Computed values

half-Heusler HfRuSb (110), film thickness 17.7 Å
functional: r²SCAN+SOC
electronic DOS in a window of about ±0.2 eV centered on the Fermi energy: 0.991 states/eV per atom

BaBi2Li4 in R-3m
functional: HSE
calculated direct band gap: 1.200 eV
hole eff. mass (directional harmonic avg.): 0.231 m₀